| compound | symmetry | theory | bulk modulus B_0 [GPa] |
|---|---|---|---|
| NaCuHgSnS4 | No. 82 | MACE-MPA-0 (machine-learned potential) | 44 |